[DFT-PBEsol] (10-10) surface of AlN with one NH2 group bonded to each outermost aluminum and one hydrogen atom to each outermost nitrogen, band of the N-H stretch of weakly hydrogen-bonded NH bonded to three Al (one mode per cell) at the reacting site before the step N-H* + Hf(NEtMe)4 → N-Hf(NEtMe)3* + HNEtMe, simulation cell of 0.9 nm²: mean bond distance of the stretching bonds = 1.044 Å
[r2SCAN+rVV10] H–Si(100)(2×1) with one Si–H bond per dimer atom, band of the Si-H stretch of SiH bonded to three Si (4 modes per cell) at the reacting site after the step Si-H* + MoCl5 → Si-MoCl4* + HCl, simulation cell of 1.2 nm² (remark: the product may have lower forms): mean bond distance of the stretching bonds = 1.488 Å, axial component of the bond's Cartesian interatomic force constant = 16.4 eV/Å²